Calculated properties

gaseous MoCl4Br⁻, triplet, anion of: bromotetrachloromolybdenum by ωB97X-D3(BJ) → ∠(Cl–Mo–Cl)_max 120 deg